Compound	Case	Method	Remark	Result
Y/H co-substituted polar orthorhombic HfO<sub>2</sub>, Y at 6.25% of the cation sublattice and H at 3.12% of the anion sublattice	fully relaxed Hf<sub>30</sub>Y<sub>2</sub>O<sub>62</sub>H<sub>2</sub> supercell, one special quasi-random structure	DFT-LDA	-	mean static k value at fixed strain 20.9; ε<sub>aa</sub>(0) at fixed strain, a being the long axis 18.6; ε<sub>b</sub> at fixed strain (static) 22.6; static dielectric constant along the polar c axis at fixed strain 21.5
anatase TiO<sub>2</sub> co-doped with 1 Pb on Ti and 2 F on O sites per 16 formula units	minimum-energy configuration among those examined, no residual stress, sp. gr. P-4m2, anatase parent-cell axes (a ≤ b), monodomain at constant strain and 0 K	DFT (PBEsol)	the same calculation in r2SCAN+rVV10 missed its lab check	⟨ε<sub>s</sub>⟩ 45.4; static dielectric constant ε<sub>0</sub> in the a direction 54.0; static dielectric constant along b 54.0; static permittivity ε<sub>c</sub> 28.2
H-doped perovskite SrZrO<sub>3</sub> (2 interstitial H, 1 Sr-site vacancy in 8 formula units)	lowest-energy configuration found, zero stress, space group Pm, pseudocubic axes a ≤ b ≤ c, single-domain response at 0 K and constant strain	r²SCAN+rVV10 with PBEsol's Born charges and ε∞	this method missed its lab check; the cell is polar, so this may be a frozen ferroelectric's response	⟨ε<sub>s</sub>⟩ 31.6; static dielectric constant ε<sub>0</sub> in the a direction 32.9; static dielectric constant along b 32.5; static permittivity ε<sub>c</sub> 29.6
Pca2₁ ZrO<sub>2</sub> with Ga on 9.38% and V on 9.38% of the cation sites	fully relaxed Zr<sub>26</sub>Ga<sub>3</sub>V<sub>3</sub>O<sub>64</sub> supercell, one special quasi-random structure	r²SCAN+rVV10	the polar phase is strongly distorted	mean static k value at fixed strain 35.8; ε<sub>aa</sub>(0) at fixed strain, a being the long axis 29.2; ε<sub>b</sub> at fixed strain (static) 35.1; static dielectric constant along the polar c axis at fixed strain 43.1
Hf<sub>0.5</sub>Zr<sub>0.5</sub>O<sub>2</sub> with the monoclinic P21/c structure, N incorporated on 3.12% of anion sites, O-site vacancies (1.56%) providing charge compensation	-2% biaxial strain relative to the polar phase's (111) plane, lowest-energy orientation for this phase, one Hf<sub>16</sub>Zr<sub>16</sub>O<sub>61</sub>N<sub>2</sub> SQS cell	DFT-LDA	not checked against measurements; the monoclinic phase is strongly distorted	mean static k value at fixed strain 21.7; clamped static ε<sub>⊥</sub>, with the long axis at approx. 55° and the twofold axis at approx. 55° to the film normal and the normal within its acute angle 20.9; tr(ε<sub>∞</sub>)/3 5.24; lowest principal static κ at fixed strain 17.2; second-largest principal static permittivity at constant strain 21.3; largest eigenvalue of the static dielectric tensor at fixed strain 26.7
polar o-phase Hf<sub>0.5</sub>Zr<sub>0.5</sub>O<sub>2</sub> (Pca2_1) doped with Sr on 3.12% of cation sites, with 1.56% of the O sites vacant for charge compensation and a further 3.12% vacant uncompensated	fully relaxed Zr<sub>16</sub>Hf<sub>15</sub>SrO<sub>61</sub> supercell, one special quasi-random structure	r²SCAN+rVV10	not checked against measurements	mean static k value at fixed strain 24.1; tr(ε<sub>∞</sub>)/3 5.25; ε<sub>aa</sub>(0) at fixed strain, a being the long axis 21.6; ε<sub>b</sub> at fixed strain (static) 25.3; static dielectric constant along the polar c axis at fixed strain 25.4
Y/Mo co-substituted HfO<sub>2</sub> (monoclinic, P21/c) with cation fractions of 6.25% and 3.12%, respectively	fully relaxed Hf<sub>29</sub>Y<sub>2</sub>MoO<sub>64</sub> supercell, one special quasi-random structure	r2SCAN meta-GGA	-	mean static k value at fixed strain 18.6; lowest principal static κ at fixed strain 15.0; second-largest principal static permittivity at constant strain 19.3; largest eigenvalue of the static dielectric tensor at fixed strain 21.5
La/V co-substituted ZrO<sub>2</sub> (monoclinic, P21/c) with cation fractions of 9.38% and 9.38%, respectively	fully relaxed Zr<sub>26</sub>La<sub>3</sub>V<sub>3</sub>O<sub>64</sub> supercell, one special quasi-random structure	r2SCAN meta-GGA	-	mean static k value at fixed strain 25.2; lowest principal static κ at fixed strain 19.9; second-largest principal static permittivity at constant strain 26.6; largest eigenvalue of the static dielectric tensor at fixed strain 29.2
tetragonal (P42/nmc) HfO2 with Mg on 3.12% of the cation sites and Nb on 6.25% of the cation sites	stress-free, one quasi-random Hf29Nb2MgO64 cell	r2SCAN meta-GGA	the same calculation in r2SCAN+rVV10 missed its lab check; the tetragonal cell is distorted, and is tetragonal only on average; the cell is held, and may deform if free; functionals disagree widely	mean static k value at fixed strain 32.7; lowest principal static κ at fixed strain 17.4; second-largest principal static permittivity at constant strain 38.9; largest eigenvalue of the static dielectric tensor at fixed strain 41.9
polar orthorhombic (Pca21) HfO2 with Y on 3.12% of the cation sites and F on 1.56% of the anion sites	stress-free, one quasi-random Hf31YO63F cell	r2SCAN meta-GGA	-	mean static k value at fixed strain 21.5; ε<sub>aa</sub>(0) at fixed strain, a being the long axis 19.0; ε<sub>b</sub> at fixed strain (static) 23.3; static dielectric constant along the polar c axis at fixed strain 22.1
RP-structured Ba<sub>5</sub>Zr<sub>4</sub>O<sub>13</sub>	σ = 0, SG C2/c, aristotype RP axes with a ≤ b, single-domain, T = 0 K, constant strain	DFT-LDA	its symmetry isn't settled	⟨ε<sub>s</sub>⟩ 41.9; static dielectric constant ε<sub>0</sub> in the a direction 47.3; static dielectric constant along b 47.3; static permittivity ε<sub>c</sub> 31.2
Sc/V co-substituted HfO<sub>2</sub> (monoclinic, P21/c) with cation fractions of 3.12% and 3.12%, respectively	fully relaxed Hf<sub>30</sub>ScVO<sub>64</sub> supercell, one special quasi-random structure	HSE06 hybrid DFT	-	mean static k value at fixed strain 18.4; lowest principal static κ at fixed strain 14.8; second-largest principal static permittivity at constant strain 19.0; largest eigenvalue of the static dielectric tensor at fixed strain 21.4
P21/c monoclinic Hf<sub>0.5</sub>Zr<sub>0.5</sub>O<sub>2</sub> with cation-site Y (6.25%) and anion-site H (3.12%)	fully relaxed Hf<sub>15</sub>Zr<sub>15</sub>Y<sub>2</sub>O<sub>62</sub>H<sub>2</sub> supercell, one special quasi-random structure	r2SCAN meta-GGA	-	mean static k value at fixed strain 18.4; lowest principal static κ at fixed strain 15.4; second-largest principal static permittivity at constant strain 19.2; largest eigenvalue of the static dielectric tensor at fixed strain 20.5
Al/P co-substituted HfO<sub>2</sub> (monoclinic, P21/c) with cation fractions of 3.12% and 3.12%, respectively	fully relaxed Hf<sub>30</sub>AlPO<sub>64</sub> supercell, one special quasi-random structure	r²SCAN+rVV10	-	mean static k value at fixed strain 17.5; lowest principal static κ at fixed strain 14.9; second-largest principal static permittivity at constant strain 18.2; largest eigenvalue of the static dielectric tensor at fixed strain 19.5
Al/Cl co-substituted polar orthorhombic ZrO<sub>2</sub>, Al at 6.25% of the cation sublattice and Cl at 3.12% of the anion sublattice	fully relaxed Zr<sub>30</sub>Al<sub>2</sub>O<sub>62</sub>Cl<sub>2</sub> supercell, one special quasi-random structure	HSE06 hybrid DFT	-	mean static k value at fixed strain 26.3; ε<sub>aa</sub>(0) at fixed strain, a being the long axis 19.7; ε<sub>b</sub> at fixed strain (static) 28.2; static dielectric constant along the polar c axis at fixed strain 31.1
HfO<sub>2</sub>, tetragonal, S.G. P42/nmc, cation sites 6.25% Mg and 6.25% W	fully relaxed Hf<sub>28</sub>Mg<sub>2</sub>W<sub>2</sub>O<sub>64</sub> supercell, one special quasi-random structure	DFT (PBEsol)	the same calculation in r2SCAN+rVV10 missed its lab check; the tetragonal cell is distorted, and is tetragonal only on average; linear only in small fields	mean static k value at fixed strain 41.9; lowest principal static κ at fixed strain 20.0; second-largest principal static permittivity at constant strain 48.2; largest eigenvalue of the static dielectric tensor at fixed strain 57.6